{"formula": "Nb2Cu3O8", "sg": "P-1, triclinic", "xc": "PBEsol+DMFT", "remark": "not the ground state", "maximum PM-phase persistent d-shell moment [μ_B]": 0.926, "max. instantaneous d moment [μ_B]": 0.979}
{"formula": "MnCs2Se2", "sg": "Ibam, orthorhombic", "xc": "PBEsol+DMFT", "remark": "not the ground state", "maximum PM-phase persistent d-shell moment [μ_B]": 4.780, "max. instantaneous d moment [μ_B]": 4.803}
{"formula": "HfMnSb2(10-10)", "sg": "P-3m1, trigonal", "case": "slab thickness = 13.7 Å", "xc": "PBEsol+DMFT", "maximum PM-phase persistent d-shell moment [μ_B]": 3.541, "max. instantaneous d moment [μ_B]": 3.684}
{"formula": "L12 Ni3Pt", "sg": "Pm-3m, cubic", "case": "Si_Ni, site fraction 1/24", "xc": "PBEsol+DMFT", "maximum PM-phase persistent d-shell moment [μ_B]": 0.342, "max. instantaneous d moment [μ_B]": 1.057}
{"formula": "MnSc3S6", "sg": "R3, rhombohedral", "case": "Ti_Sc (site 1 of 3), site fraction 1/9", "xc": "PBEsol+DMFT", "maximum PM-phase persistent d-shell moment [μ_B]": 4.414, "max. instantaneous d moment [μ_B]": 4.470}
{"formula": "Al5NiPt2Cu2", "sg": "Amm2, orthorhombic", "xc": "PBEsol+DMFT", "maximum PM-phase persistent d-shell moment [μ_B]": 0.019, "max. instantaneous d moment [μ_B]": 0.922, "mass enhancement m*/m": 1.034}
{"formula": "A15 Nb3Te", "case": "Se_Te, Se doping level: 25%", "xc": "PBEsol+DMFT", "maximum PM-phase persistent d-shell moment [μ_B]": 0.071, "max. instantaneous d moment [μ_B]": 1.734}
{"formula": "Fe3GaBa8Se4", "sg": "Cm, monoclinic", "xc": "PBEsol+DMFT", "maximum PM-phase persistent d-shell moment [μ_B]": 2.386, "max. instantaneous d moment [μ_B]": 2.580}
{"formula": "Ni2PdPt(11-20)", "sg": "R-3m, rhombohedral", "case": "slab thickness = 4.0 Å", "xc": "PBEsol+DMFT", "maximum PM-phase persistent d-shell moment [μ_B]": 0.811, "max. instantaneous d moment [μ_B]": 1.050, "mass enhancement m*/m": 3.612}
{"formula": "Heusler Co2MnGe", "xc": "PBEsol+DMFT", "maximum PM-phase persistent d-shell moment [μ_B]": 3.404, "max. instantaneous d moment [μ_B]": 3.582}
{"formula": "HfNb2Ga2", "sg": "P4/mbm", "case": "(100) surface, 7.0 Å film", "xc": "PBEsol+DMFT", "maximum PM-phase persistent d-shell moment [μ_B]": 0.299, "max. instantaneous d moment [μ_B]": 1.837, "mass enhancement m*/m": 1.118}
{"formula": "MnAg2GeTe4", "sg": "I-42m, tetragonal", "xc": "PBEsol+DMFT", "maximum PM-phase persistent d-shell moment [μ_B]": 4.162, "max. instantaneous d moment [μ_B]": 4.227}
{"formula": "Co3Fe(11-20)", "sg": "R-3m, rhombohedral", "case": "slab thickness = 3.7 Å", "xc": "PBEsol+DMFT", "maximum PM-phase persistent d-shell moment [μ_B]": 2.595, "max. instantaneous d moment [μ_B]": 2.811}
{"formula": "MnRbO2", "sg": "P-1, triclinic", "case": "N_O (site 4 of 6), site fraction 1/12", "xc": "PBEsol+DMFT", "remark": "not the ground state", "maximum PM-phase persistent d-shell moment [μ_B]": 3.891, "max. instantaneous d moment [μ_B]": 3.991}
{"formula": "TcNa4O5", "sg": "I4, tetragonal", "xc": "PBEsol+DMFT", "maximum PM-phase persistent d-shell moment [μ_B]": 0.845, "max. instantaneous d moment [μ_B]": 1.750}
{"formula": "Fe2LaCaO6", "sg": "R32, rhombohedral", "xc": "PBEsol+DMFT", "maximum PM-phase persistent d-shell moment [μ_B]": 4.148, "max. instantaneous d moment [μ_B]": 4.254}